Simulation summary

r²SCAN predicts that Zr2NiGe [P21/m] has a theoretical band gap of 0.00 eV. r²SCAN+rVV10 predicts that Ba2Au3Sn [Pmm2] has a crystallographic density Dx of 9.50 g/cm³, a signed distance to the hull of all other phases (positive above) of 45 meV per atom, a cohesive energy of the solid of 3.97 eV atom⁻¹ and a total DOS at the Fermi energy of 0.38 per eV per atom. r²SCAN predicts that the (001) facet of SrNi2Zn [Pmma] (treated as non-magnetic) has a WF of 2.71 eV. r²SCAN predicts that LiMgTa2N4 [I-4m2] has an incompressibility of 234 GPa. r²SCAN predicts that a neutral N vacancy in Ga2Zr5N3 [R-3m] (N-rich) has a ΔEf of 3.93 eV. r²SCAN+rVV10 gives AgMg2GaTe4 [I-42m] a cell volume per atom of 31.8 Å³/atom. r²SCAN gives Hf2Co3Ni4 [C2/m] a formation energy of -0.36 eV atom⁻¹. r²SCAN+rVV10 gives CaYRh2 [P4/mmm] (remark: 33% if the elements aren't told apart) an area fraction of the dominant facet family in the Wulff shape of 21 %. r²SCAN gives Sr2InTaO6 [I4/m] a magnetic moment of 0.00 Bohr magnetons per atom. HSE06 with spin-orbit coupling gives Sb4Te5S [Cm] a theoretical band gap of 0.09 eV. r²SCAN predicts that TaAlGe [P3212] has an incompressibility of 156 GPa. r²SCAN+rVV10 predicts that Na3Mg2SbS6 [C2/m] has a crystal elongation from the Wulff construction of 1.04, a flatness of the Wulff construction of 1.02, an area fraction of the dominant facet family in the Wulff shape of 57 %, an average surface energy of the equilibrium crystal shape of 0.51 J/m², a formation energy of a 5-nanometer particle of -1.124 eV atom⁻¹ and a particle sphericity from the Wulff construction of 0.839.